Relaxed structures from a DFT study of P substituting for Si at the coincidence interface of B20 CoSi(001) with N-terminated TiN(111)

They can include metastable forms and reference structures, such as a clean host or a free molecule. Learned potentials proposed many of the starting structures, and made any amorphous part.

A periodic cell (Co72N60PSi71Ti45), relaxed in r2SCAN with the first 54 atoms held:
249
Lattice="8.7644 0 0 -4.3822 13.1466 0 0.7467 -0.1852 22.2947" pbc="T T T"
Ti 0.09 1.75 17.892
Ti 5.977 6.956 17.897
Ti 0.124 12.297 17.925
Ti 6.015 1.684 18.019
Ti 1.597 4.384 18.033
Ti 4.493 4.379 17.973
Ti 3.064 6.923 18.027
Ti 3.074 1.722 18.06
Ti 7.395 4.309 18.058
Ti 0.034 7.047 18.051
Ti 1.582 9.596 18.06
Ti 4.477 9.56 18.067
Ti -1.312 9.662 18.142
Ti -2.784 12.291 18.069
Ti 3.059 12.15 18.187
N 5.948 5.239 18.941
N 3.077 0.031 19.008
N 5.958 -0.015 18.958
N 1.532 2.603 18.969
N 4.574 2.638 19.04
N 7.462 2.602 19.043
N 3.011 5.203 19.038
N 0.084 5.272 19.012
N 8.906 0.105 19.114
N 4.559 7.703 19.064
N -1.406 7.953 19.092
N 0.186 10.664 19.104
N 1.567 7.877 19.211
N 3.033 10.432 19.178
N -2.846 10.471 19.238
Co 2.188 0.262 20.638
Si 5.327 7.133 20.629
Co -2.133 9.058 20.647
Co 2.132 9.245 20.639
Co 6.234 0.248 20.744
Si 5.294 2.733 20.652
Si 1.304 2.799 20.677
Si 0.887 11.247 20.675
Si -0.209 4.94 20.756
Co 2.172 4.979 20.778
Co 6.237 5.01 20.767
Si 1.281 7.085 20.806
Si -3.098 11.272 20.809
Si 8.546 0.301 20.894
Co 7.627 2.656 21.034
Co 3.392 11.308 21.538
Si 4.17 0.264 21.617
Si -0.113 9.065 21.648
Si 4.188 4.735 21.657
Co -0.956 6.961 21.7
Si 4.215 9.076 21.666
Co 3.294 2.582 21.787
Co 3.347 6.999 21.851
Co -1.056 11.274 21.852
Co 0.274 1.768 0.302
Co 4.822 1.874 0.512
Si 5.756 4.079 0.541
Si 1.227 4.102 0.642
Co 0.411 6.203 0.634
Co 4.811 10.548 0.628
Co 0.452 10.611 0.638
Si 1.316 12.822 0.614
Si -3.143 12.872 0.638
Co 4.82 6.245 0.676
Si 5.691 8.432 0.675
Si 1.282 8.494 0.719
Si 7.015 1.871 1.29
Si 2.672 1.847 1.488
Co -0.849 3.956 1.547
Co 3.582 3.998 1.548
Si -1.695 6.203 1.458
Si 2.659 10.675 1.47
Co 3.535 12.783 1.531
Si 2.682 6.239 1.557
Co -0.827 8.382 1.576
Co 3.561 8.414 1.598
Si -1.691 10.617 1.574
Co -0.83 12.786 1.559
Co 1.33 0.552 2.799
Co 5.732 0.558 2.774
Si 0.458 2.659 2.821
Si 4.883 2.667 2.817
Co 1.34 4.902 2.81
Co 5.745 4.898 2.788
Co 1.347 9.332 2.844
Co 5.727 9.311 2.845
Si 0.483 7.058 2.876
Si 4.881 7.056 2.873
Si 0.486 11.472 2.878
Si 4.854 11.46 2.866
Si 3.49 0.49 3.685
Si 7.853 0.504 3.652
Co 2.608 2.709 3.704
Co 6.996 2.709 3.708
Si -0.89 4.86 3.665
Si 3.5 4.857 3.67
Co -1.753 7.108 3.727
Co 2.618 7.115 3.735
Si -0.887 9.257 3.713
Si 3.481 9.28 3.705
Co 2.622 11.513 3.732
Co -1.762 11.502 3.759
Co 0.427 1.803 4.985
Co 4.82 1.798 4.989
Si 1.298 4.048 5.022
Si 5.686 4.031 5.023
Co 0.435 6.197 5.002
Co 4.821 6.187 4.985
Co 0.422 10.602 5.021
Co 4.802 10.596 5.027
Si 1.301 8.449 5.064
Si 5.697 8.446 5.055
Si -3.093 12.813 5.056
Si 1.291 12.81 5.077
Si 2.683 6.243 5.848
Si 2.68 1.836 5.856
Si 7.049 1.85 5.868
Co -0.843 4.001 5.896
Co 3.546 3.97 5.877
Si -1.688 6.252 5.855
Co -0.828 8.403 5.938
Co 3.541 8.411 5.907
Si -1.688 10.636 5.919
Si 2.653 10.652 5.9
Co 3.521 12.756 5.936
Co -0.836 12.75 5.958
Co 5.766 4.895 7.136
Co 1.366 0.52 7.176
Co 5.733 0.525 7.204
Si 0.505 2.692 7.164
Co 1.362 4.925 7.157
Si 4.886 7.072 7.168
Co 5.78 9.304 7.184
Co 1.345 9.352 7.166
Si 4.861 11.453 7.247
Si 4.861 2.634 7.262
Si 0.509 7.11 7.276
Si 0.448 11.434 7.438
Si 3.484 4.814 7.999
Co 2.639 7.08 8.043
Si 7.817 0.433 8.101
Si 3.514 0.482 8.121
Co 2.651 2.7 8.097
Co 7.012 2.766 8.112
Si -0.864 4.892 8.073
Co -1.739 7.068 8.06
Si 3.414 9.205 8.078
Si -0.81 9.238 8.176
Co -1.749 11.431 8.213
Co 2.466 11.53 8.439
Co 0.4 1.849 9.179
Co 4.803 6.123 9.171
Co 4.751 10.523 9.243
Si 5.669 4.047 9.368
Si 1.342 4.063 9.384
Co 0.545 6.202 9.36
Si 5.645 8.373 9.399
Si -3.14 12.855 9.412
Co 4.846 1.81 9.49
Co 0.334 10.453 10.034
Si 1.236 12.815 10.145
Si 7.124 1.854 10.222
Si 2.754 6.024 10.217
Co 3.568 8.152 10.201
Co -1.03 8.12 10.258
Co -1.076 12.86 10.282
Si 2.344 1.869 10.354
Co 3.589 3.865 10.396
Co -0.681 4.08 10.376
Si 6.772 6.004 10.391
P 1.249 8.136 10.391
Si -2.009 10.398 10.375
Si 2.78 10.352 10.365
Co 3.644 12.86 10.392
N 7.377 2.652 11.796
N 3.028 5.25 11.823
N 1.639 2.465 11.921
N 4.493 2.693 11.854
N 0.056 5.176 11.945
N 1.601 13.02 11.925
N 8.916 -0.05 12.021
N 6.02 5.437 11.961
N 4.447 7.928 11.988
N -2.74 10.489 11.985
N 0.161 10.522 12.01
N 3.035 -0.002 12.07
N -1.346 7.894 12.097
N 1.509 7.859 12.056
N 2.981 10.507 12.074
Ti 4.516 0.974 12.861
Ti 0.15 3.477 12.876
Ti 7.442 0.842 12.955
Ti 3.041 3.508 12.982
Ti 5.935 3.562 12.975
Ti 1.511 6.073 13.024
Ti 4.516 6.208 12.971
Ti 3.062 8.743 13.031
Ti 5.947 8.748 13.046
Ti 0.07 8.837 13.017
Ti -1.296 11.442 12.999
Ti 4.526 11.41 12.983
Ti 1.578 0.829 13.102
Ti -1.316 6.174 13.122
Ti 1.555 11.386 13.148
N 5.958 1.761 14.214
N 1.565 4.337 14.247
N 4.492 4.406 14.231
N 0.101 1.73 14.276
N 3.072 1.749 14.274
N 7.429 4.354 14.259
N 0.132 6.993 14.344
N 3.009 6.997 14.291
N 5.946 7.027 14.315
N 4.492 9.637 14.329
N -2.807 12.229 14.328
N 0.12 12.261 14.339
N 3.057 12.258 14.306
N -1.345 9.646 14.351
N 1.565 9.621 14.371
Ti 7.419 2.645 15.437
Ti 3.052 -0.001 15.506
Ti 5.981 0.036 15.481
Ti 1.58 2.62 15.48
Ti 4.513 2.62 15.468
Ti 0.112 5.209 15.537
Ti 3.046 5.249 15.467
Ti 5.945 5.264 15.479
Ti -1.332 7.899 15.542
Ti 1.568 7.879 15.548
Ti 4.469 7.868 15.537
Ti 8.865 -0.058 15.558
Ti -2.803 10.497 15.566
Ti 0.107 10.496 15.573
Ti 3.051 10.498 15.586
N 1.593 0.861 16.729
N 4.506 0.906 16.709
N 7.423 0.867 16.692
N 0.108 3.497 16.688
N 3.033 3.491 16.7
N 5.971 3.493 16.674
N -1.324 6.124 16.71
N 1.561 6.124 16.738
N 4.478 6.101 16.71
N 1.609 11.389 16.749
N 3.031 8.728 16.801
N 0.106 8.781 16.799
N 5.963 8.773 16.764
N -1.361 11.39 16.767
N 4.498 11.368 16.818

A periodic cell (Co72N60PSi71Ti45), relaxed in r2SCAN with the first 54 atoms held:
249
Lattice="8.7644 0 0 -4.3822 13.1466 0 0.7467 -0.1852 22.2947" pbc="T T T"
Ti 0.09 1.75 17.892
Ti 5.977 6.956 17.897
Ti 0.124 12.297 17.925
Ti 6.015 1.684 18.019
Ti 1.597 4.384 18.033
Ti 4.493 4.379 17.973
Ti 3.064 6.923 18.027
Ti 3.074 1.722 18.06
Ti 7.395 4.309 18.058
Ti 0.034 7.047 18.051
Ti 1.582 9.596 18.06
Ti 4.477 9.56 18.067
Ti -1.312 9.662 18.142
Ti -2.784 12.291 18.069
Ti 3.059 12.15 18.187
N 5.948 5.239 18.941
N 3.077 0.031 19.008
N 5.958 -0.015 18.958
N 1.532 2.603 18.969
N 4.574 2.638 19.04
N 7.462 2.602 19.043
N 3.011 5.203 19.038
N 0.084 5.272 19.012
N 8.906 0.105 19.114
N 4.559 7.703 19.064
N -1.406 7.953 19.092
N 0.186 10.664 19.104
N 1.567 7.877 19.211
N 3.033 10.432 19.178
N -2.846 10.471 19.238
Co 2.188 0.262 20.638
Si 5.327 7.133 20.629
Co -2.133 9.058 20.647
Co 2.132 9.245 20.639
Co 6.234 0.248 20.744
Si 5.294 2.733 20.652
Si 1.304 2.799 20.677
Si 0.887 11.247 20.675
Si -0.209 4.94 20.756
Co 2.172 4.979 20.778
Co 6.237 5.01 20.767
Si 1.281 7.085 20.806
Si -3.098 11.272 20.809
Si 8.546 0.301 20.894
Co 7.627 2.656 21.034
Co 3.392 11.308 21.538
Si 4.17 0.264 21.617
Si -0.113 9.065 21.648
Si 4.188 4.735 21.657
Co -0.956 6.961 21.7
Si 4.215 9.076 21.666
Co 3.294 2.582 21.787
Co 3.347 6.999 21.851
Co -1.056 11.274 21.852
Co 0.274 1.767 0.303
Co 4.822 1.872 0.513
Si 5.756 4.077 0.542
Si 1.226 4.101 0.643
Co 0.411 6.202 0.636
Co 4.811 10.547 0.629
Co 0.452 10.61 0.64
Si 1.315 12.82 0.615
Si -3.144 12.87 0.64
Co 4.82 6.244 0.678
Si 5.691 8.432 0.677
Si 1.281 8.492 0.722
Si 7.015 1.868 1.291
Si 2.671 1.845 1.488
Co -0.85 3.954 1.549
Co 3.582 3.996 1.549
Si -1.695 6.202 1.46
Si 2.659 10.673 1.473
Co 3.535 12.78 1.534
Si 2.682 6.238 1.558
Co -0.828 8.381 1.58
Co 3.561 8.413 1.601
Si -1.692 10.616 1.577
Co -0.83 12.783 1.561
Co 1.33 0.548 2.803
Co 5.732 0.554 2.777
Si 0.458 2.654 2.821
Si 4.883 2.664 2.818
Co 1.339 4.901 2.811
Co 5.745 4.897 2.791
Co 1.346 9.33 2.85
Si 0.482 7.056 2.879
Si 4.882 7.055 2.876
Co 5.727 9.309 2.85
Si 0.484 11.468 2.883
Si 4.854 11.457 2.871
Si 3.49 0.485 3.688
Si 7.852 0.498 3.656
Co 2.608 2.704 3.703
Co 6.996 2.705 3.709
Si -0.89 4.857 3.666
Si 3.5 4.855 3.668
Co -1.753 7.107 3.734
Co 2.618 7.114 3.739
Si -0.887 9.255 3.72
Si 3.481 9.276 3.711
Co 2.621 11.508 3.738
Co -1.761 11.497 3.764
Co 0.426 1.797 4.986
Co 4.821 1.794 4.991
Si 1.295 4.042 5.019
Si 5.688 4.027 5.022
Co 0.435 6.195 5.006
Co 4.82 6.184 4.99
Co 0.423 10.598 5.031
Co 4.8 10.591 5.035
Si 1.299 8.447 5.073
Si 5.696 8.443 5.061
Si -3.093 12.807 5.061
Si 1.291 12.806 5.083
Si 2.679 6.24 5.848
Si 2.679 1.828 5.854
Si 7.048 1.844 5.87
Co -0.843 3.996 5.897
Co 3.546 3.962 5.867
Si -1.687 6.246 5.86
Co 3.536 8.401 5.918
Si -1.687 10.632 5.929
Si 2.65 10.647 5.908
Co 3.52 12.751 5.942
Co -0.826 8.398 5.954
Co -0.835 12.745 5.967
Co 5.762 4.89 7.139
Co 1.367 0.515 7.182
Co 5.728 0.523 7.213
Si 0.503 2.683 7.163
Co 1.369 4.917 7.157
Si 4.887 7.065 7.173
Co 1.345 9.348 7.186
Co 5.777 9.299 7.19
Si 4.859 2.626 7.267
Si 0.507 7.098 7.284
Si 4.862 11.45 7.256
Si 0.445 11.434 7.452
Si 3.489 4.8 7.967
Si 7.815 0.43 8.102
Si 3.517 0.488 8.131
Co 2.654 2.693 8.093
Co 7.01 2.759 8.113
Si -0.856 4.882 8.077
Co -1.739 7.044 8.073
Co 2.625 7.091 8.074
Si 3.419 9.199 8.083
Si -0.812 9.223 8.2
Co -1.751 11.428 8.23
Co 2.467 11.533 8.446
Co 0.396 1.842 9.18
Co 4.767 6.105 9.179
Co 4.737 10.514 9.251
Si 1.344 4.034 9.376
Si 5.672 4.045 9.365
Co 0.588 6.173 9.361
Si 5.64 8.375 9.379
Si -3.146 12.851 9.423
Co 4.839 1.831 9.541
Co 0.309 10.471 10.01
Si 1.231 12.819 10.141
Si 7.125 1.857 10.227
P 2.777 6.052 10.2
Co 3.602 8.105 10.241
Co -1.078 8.108 10.269
Si 1.231 8.21 10.322
Co -1.08 12.877 10.287
Si 2.341 1.879 10.357
Co 3.561 3.924 10.378
Co -0.671 4.078 10.37
Si 6.764 5.989 10.4
Si 2.75 10.307 10.361
Si -2.022 10.39 10.381
Co 3.635 12.866 10.401
N 4.491 2.696 11.823
N 7.379 2.655 11.798
N 3.022 5.297 11.795
N 1.637 2.464 11.923
N 0.058 5.179 11.938
N 1.605 13.019 11.92
N 8.916 -0.051 12.024
N 6.011 5.43 11.966
N 4.461 7.926 11.996
N -2.742 10.492 11.99
N 0.159 10.532 11.998
N 3.031 -0.006 12.075
N -1.354 7.89 12.098
N 1.522 7.865 12.051
N 2.986 10.517 12.065
Ti 4.517 0.973 12.839
Ti 0.149 3.483 12.876
Ti 7.442 0.844 12.956
Ti 3.038 3.504 12.976
Ti 5.932 3.563 12.971
Ti 1.506 6.099 13.015
Ti 4.522 6.202 13.002
Ti 3.051 8.738 13.004
Ti 0.082 8.829 12.986
Ti -1.295 11.438 13.003
Ti 4.526 11.408 12.991
Ti 1.576 0.829 13.104
Ti -1.316 6.172 13.118
Ti 5.945 8.747 13.056
Ti 1.555 11.382 13.144
N 5.957 1.759 14.21
N 1.567 4.343 14.241
N 4.489 4.406 14.225
N 0.101 1.732 14.276
N 3.073 1.756 14.266
N 7.429 4.354 14.257
N 0.13 6.998 14.34
N 3.01 7.002 14.294
N 5.949 7.029 14.32
N 4.49 9.637 14.331
N -2.806 12.229 14.331
N 0.122 12.262 14.336
N 3.055 12.259 14.305
N -1.339 9.647 14.351
N 1.565 9.623 14.367
Ti 7.419 2.646 15.437
Ti 3.052 0.003 15.503
Ti 5.98 0.036 15.479
Ti 1.579 2.619 15.48
Ti 4.513 2.628 15.457
Ti 0.115 5.209 15.533
Ti 3.044 5.246 15.466
Ti 5.943 5.264 15.476
Ti -1.333 7.901 15.537
Ti 1.569 7.882 15.542
Ti 4.469 7.877 15.539
Ti 8.866 -0.055 15.559
Ti -2.802 10.503 15.569
Ti 0.106 10.497 15.569
Ti 3.053 10.498 15.585
N 1.594 0.863 16.729
N 4.506 0.909 16.706
N 7.422 0.868 16.691
N 0.108 3.498 16.686
N 3.033 3.493 16.697
N 5.97 3.493 16.673
N -1.323 6.126 16.709
N 1.56 6.124 16.735
N 4.477 6.102 16.708
N 1.608 11.39 16.747
N 3.03 8.729 16.801
N 0.107 8.782 16.798
N 5.963 8.774 16.763
N -1.359 11.393 16.765
N 4.498 11.368 16.818

A periodic cell (Co72N60PSi71Ti45), relaxed in r2SCAN with the first 54 atoms held:
249
Lattice="8.7644 0 0 -4.3822 13.1466 0 0.7467 -0.1852 22.2947" pbc="T T T"
Ti 0.09 1.75 17.892
Ti 5.977 6.956 17.897
Ti 0.124 12.297 17.925
Ti 6.015 1.684 18.019
Ti 1.597 4.384 18.033
Ti 4.493 4.379 17.973
Ti 3.064 6.923 18.027
Ti 3.074 1.722 18.06
Ti 7.395 4.309 18.058
Ti 0.034 7.047 18.051
Ti 1.582 9.596 18.06
Ti 4.477 9.56 18.067
Ti -1.312 9.662 18.142
Ti -2.784 12.291 18.069
Ti 3.059 12.15 18.187
N 5.948 5.239 18.941
N 3.077 0.031 19.008
N 5.958 -0.015 18.958
N 1.532 2.603 18.969
N 4.574 2.638 19.04
N 7.462 2.602 19.043
N 3.011 5.203 19.038
N 0.084 5.272 19.012
N 8.906 0.105 19.114
N 4.559 7.703 19.064
N -1.406 7.953 19.092
N 0.186 10.664 19.104
N 1.567 7.877 19.211
N 3.033 10.432 19.178
N -2.846 10.471 19.238
Co 2.188 0.262 20.638
Si 5.327 7.133 20.629
Co -2.133 9.058 20.647
Co 2.132 9.245 20.639
Co 6.234 0.248 20.744
Si 5.294 2.733 20.652
Si 1.304 2.799 20.677
Si 0.887 11.247 20.675
Si -0.209 4.94 20.756
Co 2.172 4.979 20.778
Co 6.237 5.01 20.767
Si 1.281 7.085 20.806
Si -3.098 11.272 20.809
Si 8.546 0.301 20.894
Co 7.627 2.656 21.034
Co 3.392 11.308 21.538
Si 4.17 0.264 21.617
Si -0.113 9.065 21.648
Si 4.188 4.735 21.657
Co -0.956 6.961 21.7
Si 4.215 9.076 21.666
Co 3.294 2.582 21.787
Co 3.347 6.999 21.851
Co -1.056 11.274 21.852
Co 0.274 1.768 0.302
Co 4.821 1.873 0.511
Si 5.755 4.079 0.54
Si 1.226 4.102 0.64
Co 0.411 6.203 0.633
Co 4.81 10.548 0.628
Co 0.451 10.611 0.638
Si 1.315 12.821 0.613
Si -3.144 12.871 0.637
Co 4.819 6.246 0.675
Si 5.69 8.433 0.674
Si 1.281 8.494 0.719
Si 7.014 1.87 1.288
Si 2.671 1.846 1.486
Co -0.85 3.956 1.543
Co 3.58 3.998 1.547
Si -1.696 6.204 1.457
Si 2.658 10.675 1.471
Co 3.534 12.782 1.53
Si 2.682 6.24 1.556
Co -0.828 8.384 1.576
Co 3.56 8.416 1.598
Si -1.693 10.617 1.575
Co -0.831 12.785 1.559
Co 1.328 0.551 2.798
Co 5.731 0.556 2.773
Si 0.457 2.658 2.817
Si 4.881 2.666 2.813
Co 1.339 4.903 2.807
Co 5.743 4.898 2.785
Co 1.346 9.333 2.845
Co 5.724 9.312 2.845
Si 0.483 7.06 2.873
Si 4.879 7.057 2.87
Si 0.484 11.471 2.88
Si 4.852 11.46 2.868
Si 3.487 0.489 3.684
Si 7.851 0.502 3.65
Co 2.607 2.708 3.7
Co 6.994 2.707 3.703
Si -0.891 4.86 3.659
Si 3.498 4.856 3.666
Co -1.756 7.11 3.723
Co 2.617 7.119 3.736
Si -0.888 9.259 3.713
Si 3.48 9.281 3.707
Co 2.62 11.511 3.734
Co -1.763 11.501 3.759
Co 0.426 1.802 4.981
Co 4.817 1.798 4.985
Si 1.297 4.046 5.015
Si 5.682 4.029 5.014
Co 0.437 6.2 4.997
Co 4.816 6.186 4.981
Co 0.425 10.601 5.026
Co 4.798 10.596 5.031
Si 5.693 8.447 5.053
Si 1.301 8.454 5.069
Si -3.094 12.814 5.055
Si 1.29 12.809 5.075
Si -1.693 6.248 5.837
Si 2.682 6.248 5.849
Si 2.676 1.837 5.853
Si 7.048 1.847 5.861
Co -0.844 3.999 5.882
Co 3.543 3.973 5.877
Co -0.829 8.41 5.935
Co 3.535 8.408 5.918
Si -1.685 10.638 5.921
Si 2.648 10.652 5.906
Co 3.519 12.756 5.935
Co -0.838 12.751 5.956
Co 1.379 4.923 7.146
Co 5.752 4.891 7.128
Co 1.36 0.524 7.18
Co 5.732 0.52 7.2
Si 4.856 2.626 7.246
Si 0.503 2.694 7.161
Si 4.881 7.066 7.163
Co 5.776 9.31 7.178
Co 1.345 9.351 7.191
Si 4.865 11.463 7.244
Si 0.513 7.106 7.253
Si 0.446 11.435 7.441
Si 3.485 4.816 8.01
Si -0.868 4.896 8.034
Co -1.745 7.078 8.01
Si 7.816 0.439 8.101
Si 3.507 0.48 8.118
Co 2.653 2.7 8.091
Co 7.014 2.759 8.093
Co 2.63 7.096 8.084
Si 3.42 9.207 8.088
Si -0.815 9.202 8.207
Co -1.744 11.426 8.216
Co 2.459 11.541 8.456
Co 0.396 1.864 9.187
Co 4.823 6.126 9.188
Co 4.742 10.544 9.239
Si 5.646 4.016 9.33
Co 0.547 6.177 9.299
Si 1.336 4.06 9.381
Si 5.633 8.408 9.355
Si -3.146 12.86 9.416
Co 4.842 1.806 9.471
Co 0.269 10.402 10.001
Si 1.23 12.823 10.129
Si 7.12 1.871 10.223
Si 2.744 6.033 10.229
Co 3.623 8.143 10.248
Co -0.736 4.13 10.326
Co -1.146 7.927 10.29
Si 1.22 8.168 10.294
Co -1.081 12.863 10.283
Si 2.348 1.876 10.355
Co 3.591 3.867 10.39
P 6.638 5.879 10.438
Si 2.752 10.309 10.357
Si -2.039 10.435 10.381
Co 3.634 12.876 10.396
N 7.363 2.658 11.801
N 3.032 5.249 11.828
N 1.634 2.465 11.922
N 4.487 2.696 11.864
N 1.601 13.016 11.912
N 8.915 -0.052 12.022
N 0.067 5.172 11.961
N 6.003 5.423 11.978
N 1.532 7.857 12.03
N 4.463 7.923 11.995
N -2.742 10.488 11.994
N 0.16 10.51 11.995
N 3.032 -0.006 12.072
N -1.342 7.907 12.124
N 2.985 10.518 12.06
Ti 7.439 0.839 12.948
Ti 4.513 0.966 12.859
Ti 0.145 3.484 12.866
Ti 3.039 3.508 12.98
Ti 5.931 3.535 13.006
Ti 1.522 6.091 13.013
Ti 4.503 6.213 13.006
Ti 3.053 8.741 13.01
Ti 0.098 8.83 13.011
Ti -1.291 11.436 12.999
Ti 4.522 11.409 12.994
Ti 1.576 0.827 13.104
Ti -1.296 6.179 13.115
Ti 5.949 8.752 13.056
Ti 1.555 11.38 13.136
N 5.957 1.754 14.214
N 1.565 4.336 14.25
N 4.489 4.404 14.239
N 0.099 1.729 14.275
N 3.07 1.748 14.275
N 7.429 4.355 14.261
N 0.137 6.995 14.341
N 3.011 7 14.294
N 5.95 7.024 14.32
N 4.492 9.636 14.33
N -2.806 12.227 14.33
N 0.121 12.259 14.333
N 3.054 12.257 14.303
N -1.337 9.647 14.354
N 1.57 9.624 14.365
Ti 7.421 2.642 15.441
Ti 3.05 -0.002 15.505
Ti 5.98 0.04 15.475
Ti 1.579 2.614 15.483
Ti 4.51 2.623 15.469
Ti 0.11 5.207 15.534
Ti 3.046 5.245 15.47
Ti 5.947 5.266 15.484
Ti -1.332 7.899 15.541
Ti 1.573 7.876 15.541
Ti 4.468 7.875 15.542
Ti 8.866 -0.057 15.558
Ti -2.801 10.5 15.568
Ti 0.108 10.497 15.571
Ti 3.051 10.496 15.584
N 1.592 0.861 16.729
N 4.506 0.905 16.709
N 7.423 0.865 16.692
N 0.109 3.497 16.688
N 3.031 3.49 16.701
N 5.971 3.492 16.675
N -1.323 6.124 16.711
N 1.561 6.123 16.737
N 4.479 6.101 16.71
N 1.609 11.389 16.748
N 3.03 8.729 16.802
N 0.108 8.781 16.798
N 5.965 8.774 16.764
N -1.358 11.389 16.766
N 4.497 11.367 16.817
